DFT results

HSE06 ΔSCF on r2SCAN geometries predicts that an In atom (with a share of the trapped electrons; neighbours O at 2.20, 2.27, 2.28, 2.29 and 2.41 Å; nearest metal Ga at 2.86 Å; 1.78 Å from the defect) at an O vacancy with one H 2.3 Å away (charge -1; as H on metal; the missing O was bonded to 2 In and 1 Ga; the metals nearest to the vacant site are Ga at 1.4 Å, In at 1.8 Å, In at 2.2 Å, Ga at 3.3 Å and Zn at 3.5 Å) in a-InGaZnO4 model prepared by cooling at 3 K/ps (remark: not checked against measurements; a learned potential made the glass; metals trap two of the electrons, and in HSE06 such forms are almost never as stable as charge +1; without the cell's charged background, about 0.2 eV higher per unit of positive charge) has a core-level In 3d binding-energy shift (relative to its element's mean in the defect-free film) of 0.03 eV.

r2SCAN ΔSCF gives the metal atom (of those within 4 Å) whose 1s level changes most at interstitial H (charge +1) in amorphous In-Zn oxide (In:Zn = 5:1) (remark: not checked against measurements; a learned potential made the glass; without the cell's charged background, about 0.2 eV higher per unit of positive charge; some sites include a lasting rearrangement of the glass) a core-level In 3d binding-energy shift (relative to its element's mean in the defect-free film, mean over 21 sites where that is In) of 0.12 eV, a core-level In 3d binding-energy shift (relative to its element's mean in the defect-free film, lowest of 21 sites where that is In) of -0.37 eV, a core-level In 3d binding-energy shift (relative to its element's mean in the defect-free film, highest of 21 sites where that is In) of 0.40 eV, a core-level In 3d binding-energy shift (relative to its element's mean in the defect-free film, mean over the 3 sites where it's bonded to 4 O) of 0.25 eV, a core-level In 3d binding-energy shift (relative to its element's mean in the defect-free film, mean over the 11 sites where it's bonded to 5 O) of 0.22 eV and a core-level In 3d binding-energy shift (relative to its element's mean in the defect-free film, mean over the 7 sites where it's bonded to 6 O) of -0.09 eV.